{"formula": "CuMg31O32", "sg": "P4/mmm", "xc": "r2SCAN+U", "volume [Å³/atom]": 9.3}
{"formula": "Tm3Ir3Ga8", "sg": "Immm", "xc": "DFT-r2SCAN", "volume [Å³/atom]": 17.5}
{"formula": "C12H13NOS", "sg": "P21", "xc": "r2SCAN+rVV10", "volume [Å³/atom]": 9.4}
{"formula": "RbMoF4", "sg": "P21/c", "xc": "r2SCAN+U", "volume [Å³/atom]": 16.6}